DFT results

| Formula | Symmetry | Method | E_form [eV per atom] |
|---|---|---|---|
| Na3SeF | P4/mbm | r2SCAN | -1.94 |